When a surface Ta atom (bonded to H and 10 Ta, and to C and Ga of the adsorbate; 0.1 Å above the adsorbate-free surface's top heavy atom) beside reacted GaMe3 (split into CH3Ga (on Ta) and 2 × CH3 (on Ta)) on uncovered (110) face of tantalum (coverage 0.81 per nm²) is calculated with r2SCAN+rVV10 (remark: other products may be lower), the r(Ta-H) is 2.14 angstrom, the smallest bonded Ta–Ta distance is 2.81 angstrom, the length of the longest tantalum–tantalum bond is 3.36 angstrom, the d(Ta–C_ads) is 2.45 angstrom and the d(Ta–Ga_ads) is 2.77 angstrom. We ran DFT (r2SCAN) on cleavage fracture on (0001) planes in MoC (P-6m2) (WC-type structure, with a stepped cut in a cell of 5.82 × 5.82 Å at 60°) (remark: not checked against measurements) and found that its relaxed work of separation W_sep for the lowest-energy structure found with r2SCAN (both surfaces combined) is 6.73 J m⁻². When the O-site Cl dopant in amorphous InGaZnO (In/Ga/Zn = 2/3/1) (at an O site originally bonded to Ga at 1.88 Å, Ga at 2.02 Å, Zn at 2.12 Å, In at 2.22 Å) is calculated with HSE06 (relaxed in HSE06) (remark: a learned potential made the glass; not checked against measurements; one site in one model; includes a lasting rearrangement of the glass), the ΔE for filling V_O with ½Cl2 (q = 0 → +1, E_F = E_CBM, negative if favorable) is -1.79 eV and the ΔE for filling V_O with ½Cl2 (q = +2 → +1, E_F = E_CBM, negative if favorable) is -1.48 eV. We ran r2SCAN ΔSCF on r2SCAN+rVV10 geometries on a C atom (in C4H12N2Sb; bonded to 3 H and N; one of 4 alike) of the adsorbed product of the step O-H* + Sb(NMe2)3 → O-Sb(NMe2)2* + HNMe2 on hydroxylated α-Al2O3(0001), with 15.3 bridging OH per nm² (coverage 0.73 per nm²) (remark: not checked against measurements; the product may have lower forms) and found that its initial-state part of the C 1s shift (relative to C bonded to 3 H and N in gaseous Sb(NMe2)3) is -0.01 eV. When SiHCl3* → SiHCl2* + Cl* on F-precovered, Si-terminated tetragonal MoSi2(112) (14.5 F/nm²) (1.24 nm² cell) is calculated with RPBE//rev-vdW-DF2 (remark: not checked against measurements; the surface itself rearranges; the layer rearranges into a higher form than its reference, and a lower one may exist; an adsorbed state may be short-lived; the layer has a lower arrangement that the search missed; may include a further rebuilding of the surface), the ΔE_rxn (species adsorbed separately) is 1.56 eV. We ran hybrid DFT (HSE06) on an O vacancy near the interface of orthorhombic HfO2(100) on amorphous SiO2 (0.3 Å into the orthorhombic HfO2 from interface 1) (remark: one site in one model; a metastable level; includes a wider rearrangement of the stack; this method missed its lab check) and found that its ε(+2/+1) above the valence band of orthorhombic-phase HfO2 is 4.68 eV and its ε(+1/0) above the valence band of orthorhombic-phase HfO2 is 2.86 eV. When a near-interface dangling-bond defect on a Si atom bonded to three O atoms, in SiO2 on the polar (0001)/(000-1) surfaces of 4H-SiC (4.6 Å into the amorphous SiO2 from interface 1, the Si face, (0001), of 4H-SiC against SiO2, total charge 0, reaction: Si• + H2S → Si-SH + H) is calculated with r2SCAN+rVV10 (remark: one path at one site in one model; not checked against measurements), the E_IS relative to neutral DB + H2S(g) is -0.28 eV, the apparent activation energy relative to the separated neutral dangling bond and gas-phase H2S is 0.01 eV and the formation energy of the final state from the neutral dangling bond and gas-phase H2S is -0.05 eV. When a defect pair of vanadium incorporated on the silicon sublattice and a carbon self-interstitial in 4H-SiC (P63mc) (4H polytype, charge +2, spin 1/2, on the quasi-cubic site of Si, about Cs symmetry, nucleus: C with 3 Si at 1.86 to 1.91 Å and 1 V at 1.89 Å, 1.89 Å from the atom with the most spin, mean of 2 alike) is calculated with DD-PBE0 on HSE06 geometries, the isotropic HFCC for ¹³C is -3.90 MHz, the dipolar part of the ¹³C hyperfine interaction, (A∥ − A_iso)/2 is 4.79 MHz and the net unpaired spin inside the atomic Voronoi polyhedron is 0.032 electrons.